compound  symmetry  theory  net magnetization [μ_B/atom]
rhombohedral Cu2 Mo1 O4  R-3  r²SCAN+U  0.0
rhombohedral Ag4 Sb1 Te1  R3m  r²SCAN+rVV10  0.0